First-principles data

compound  system  method  remark  isotropic hyperfine parameter A_iso of ¹⁴N [MHz]  ¹⁴N dipolar HFCC A_dip (A∥ = A_iso + 2A_dip) [MHz]
GaN (gallium nitride)  lithium-aluminum pair (Li_{Ga}–Al_{Ga}), charge -1, spin 1/2, about C1 symmetry, nucleus: N with 3 Ga at 1.94 Å, with the most spin  r²SCAN on HSE06 geometries  in a test radical the isotropic part was over 25% off the all-electron value  50.6  33.7